Calculated properties

## Au2CuSn3 [Cmcm, orthorhombic]
PET-MAD-S 1.6 (machine-learned potential) results
bulk modulus: 82 GPa

## Mn2Ga5 [P4/mbm, tetragonal], (100) surface, 8.7-Å-thick slab
DFT-PBEsol results
work function: 4.23 eV

## SrCuZnGe2 [P4/nmm, tetragonal], (100) surface, 4.3-Å-thick slab
DFT (LDA) results
remark: doubtful: it includes the strain energy of another functional's geometry
surface energy: 1.13 J/m2

## Zr6RuTe2 [P31m, trigonal], neutral zirconium vacancy (13-fold site), pure-element reservoirs, 27-atom supercell
DFT-r2SCAN results
formation energy: 1.76 eV

## Ga3Bi2SbSe6Te3 [P31m, trigonal]
HSE06+D3(BJ) results
theoretical band gap: 0.00 eV

## Ti3VC2N2 [P4/mmm, tetragonal], neutral titanium vacancy (next to 4 C and 2 N), pure-element reservoirs, 32-atom supercell
DFT-r2SCAN results
formation energy: 5.91 eV

## Ba2CrO3F [P4/nmm, tetragonal], (100) surface, 9.8-Å-thick slab
WC results
net magnetic moment: 0.43 μB/atom

## Ag6Zn6Sn [C2/m, monoclinic], gallium substituting for zinc (site 1 of 2), 1 out of 12
DFT-HSE06 results
density of states within about 0.4 eV of the Fermi level: 0.218 states/eV per atom

## In5AlN2As4 [P3m1], neutral In vacancy (site 4 of 5), 36-atom cell, from the pure elements
DFT-HSE06 results
remark: doubtful: it includes the strain energy of another functional's geometry
formation energy: 2.47 eV

## LaGaTeS [Pm, monoclinic]
PET-MAD-S 1.6+D3(BJ) (machine-learned potential) results
elastic Debye temperature: 224.8 K

## SrCuAs [P6_3/mmc, hexagonal], palladium substituting for copper, 1 out of 8
DFT-r2SCAN results
theoretical gap between filled and empty levels: 0.000 eV

## Ti3In [Fm-3m], neutral In-on-Ti antisite (next to 4 In and 4 Ti), 32-atom cell, Ti-rich
DFT-PBEsol results
formation energy: 0.82 eV